Calculated properties

Crystal  Symmetry  Method  Remark  Mixing energy relative to WAlO4 and WInO4 in the Pmmm structure [meV/atom]
ordered WAl0.5In0.5O4  Pmmm, orthorhombic  PET-OMAD-S (machine-learned potential)  doubtful: the cell and its end members may not have kept one structure  23.77